Calculated properties

formula, symmetry, functional, atomic volume [Å³/atom]
NaZnP, P6̄m2, BEEF-vdW, 21.3
C12H10Se2, P21/c, HSE06+D3, 12.0
TiGe, P4/mmm, PET-OMAD-S (machine-learned potential), 15.2
Al₄Ru₅, I4/mmm, DFT-r2SCAN, 14.3